PBEsol on HSE06 geometries run on θ-Al2O3 (C2/m), Ga on Al's site next to interstitial H, charge 0, spin 1/2, on the Al site with 4 O at a mean 1.77 Å, about C1 symmetry, nucleus: O with 2 Al at 1.75 to 1.82 Å and 1 Ga at 1.83 Å, 2.52 Å from the atom with the most spin (remark: this charge is never the stable one) finished: isotropic ¹⁷O hyperfine coupling a = -42.8 MHz, axial ¹⁷O hyperfine coupling b (A∥ = a + 2b) = -8.30 MHz, quadrupole coupling eQVzz/h of ¹⁷O = 4.41 MHz, net spin on the atom (in its Voronoi cell) = 0.051 electrons